Calculations on an O atom (bonded to 1 Ga and 2 Zn; 2.79 Å from the defect) at an O vacancy holding one H (charge +1; as H on metal; the missing O was bonded to 1 In and 2 Ga; nearest metals Ga at 1.8 Å, Ga at 1.8 Å, In at 2.2 Å, Zn at 3.4 Å and In at 3.4 Å) in InGaZnO4 (amorphous, low density, 5.53 g/cm³) with LAK on r²SCAN geometries (remark: such values missed their lab check; a learned potential made the glass) yield a quadrupole coupling C_Q of ¹⁷O of 4.90 MHz.